First-principles data

CCSD(T)//ωB97X-D3(BJ) run on gaseous Ta(NtBu)H, name: (tert-butylimido)hydridotantalum (remark: not checked against measurements; a ground state's spin is unsure; lacks the spin-orbit correction; spin-contaminated) finished: vertical electron affinity = 0.92 eV, adiabatic electron affinity (EA_a) = 1.03 eV
TASK run on H interstitial near the amorphous HfO₂/monolayer MoS₂ interface, amorphous HfO₂ layer, 5.9 Å away from interface 2, bonded to 1 oxygen when the charge is +1 and to 2 hafnium when it is -1 (remark: one site in one model; shallow levels aren't counted) finished: energetically favored charge state across the whole bandgap of monolayer (ML) MoS₂ = 1 e
PBE0-D3(BJ)/SMD//B3LYP-D4 with 12 explicit outer waters run on aqueous equilibrium [MoO2(HPO4)(OH)(H2O)2]⁻ ⇌ [MoO2(PO4)(OH)(H2O)]²⁻ + H2O + H⁺, ligand, in any protonation state: phosphate (remark: the same calculation in ωB97M-V/SMD missed its lab check; the method's mean absolute error on like measurements is 2.2 log units) finished: pKa value at 25 °C = 4.7
RPBE run on Cl substituting for Sc at the Σ3 (112)[1-10] symmetric tilt grain boundary in L12 Al3Sc, number of solute atoms per unit GB area = 0.61 nm⁻² (remark: not checked against measurements) finished: segregation energy at the most favourable site relative to the corresponding bulk Al₃Sc site, negative if bound = -1.53 eV
r2SCAN run on amorphous In-Zn oxide (In:Zn = 5:1), In atom (bonded to 6 O; to 5 O without the defect; 2.65 Å from the defect) at interstitial H (charge +1; as a hydroxyl; nearest metals In at 2.5 Å, In at 2.6 Å, In at 2.7 Å, In at 2.9 Å and In at 3.0 Å) (remark: not checked against measurements; a learned potential made the glass; without the cell's charged background, about 0.2 eV higher per unit of positive charge; with the core hole its sign may differ) finished: In 1s BE shift (initial state only) vs. mean In BE of the defect-free film = 0.10 eV, initial-state In 1s core-level binding energy shift relative to the same atom in the defect-free structure = 0.12 eV
LAK + Landauer transport run on O at the Σ9 (221)[1-10] symmetric tilt grain boundary in fcc Rh, interstitial impurity, 4.62 impurity atoms per nm² (remark: the same calculation in r2SCAN missed its lab check on pure metals' clean boundaries; the solute changed the boundary's structure; may not be converged) finished: change in specific resistance relative to the clean grain boundary = 0.159 fΩ m², specific resistance = 0.556 fΩ m², electron reflection coefficient R (mean) = 55.8 %, G/A (Landauer) = 1.005 ×10¹⁵ S/m²
transition-state theory on r2SCAN+rVV10 run on SiO₂(101) surface (α-cristobalite) bearing 4.9 OH/nm² as single silanols, reaction O-H* + SiMe3(NC4H8) → O-SiMe2(NC4H8)* + CH4 (first ligand exchange), 1.63 nm² surface cell (remark: this method missed its lab check on barriers) finished: log10[k(100 °C)/s⁻¹], starting from the adsorbed state = -13.4, log10[k(200 °C)/s⁻¹], starting from the adsorbed state = -8.2, log10[k(300 °C)/s⁻¹], starting from the adsorbed state = -4.7, log10[k(400 °C)/s⁻¹], starting from the adsorbed state = -2.3
optB88-vdW//rev-vdW-DF2 run on reaction CH₃NCH₂(a) → CH₃NCH(a) + H(a) on RhSi(011) in the MnP structure with Si termination (axes b < a < c) (remark: not checked against measurements) finished: ΔE_r (each adsorbed species calculated separately) = -0.02 eV
r2SCAN run on tantalum trialuminide (I4/mmm), Va_Al defect, D022, mult. 4, site sym. -4m2 finished: relaxation volume V_rel calculated with a supercell of 108 lattice sites = -2.1 Å3
transition-state theory on r2SCAN+rVV10 run on clean TiN(100), reaction HexSH → C6H13S* + H* (by S-H scission, with the H going to the surface's N; HexSH = hexanethiol), cell footprint 1.16 nm², gas pressure set to 10 Pa (remark: this method missed its lab check on sticking probabilities; crowded by its periodic images; the product can fall back, so it assumes a further step that takes 1 s) finished: log10 of the net rate per site in s⁻¹ at 150 °C, for this reaction in the absence of competing ones = 0.5, log10 of the net rate per site in s⁻¹ at 250 °C, for this reaction in the absence of competing ones = -2.0, log10 of the net rate per site in s⁻¹ at 350 °C, for this reaction in the absence of competing ones = -4.0, log10 of the net rate per site in s⁻¹ at 450 °C, for this reaction in the absence of competing ones = -5.5
ωB97M-V/SMD//B3LYP-D4 run on the second transition state in the aqueous cleavage of the Si-N bond of Si(OH)2F-NHSiH3 (a cluster model of silicon nitride) by F⁻, 3 further explicit waters, etchant at 1 mol/L, associative path; at this point: H transfer finished: Si(central)–N(leaving) Wiberg index = 0.50, IAO-derived charge of the silicon center = 1.93 e, IAO charge on the leaving N = -1.05 e
r2SCAN run on molybdenite (moly disulfide) (P6₃/mmc), (O_S–Va_S) defect complex, 2H polytype, at the measured lattice, charge 0, C3v symmetry, local vibrational mode: the highest of 2 finished: harmonic vibrational frequency = 580 cm-1, harmonic frequency ω with the defect oxygen atom labeled as ¹⁸O instead of ¹⁶O = 554 cm-1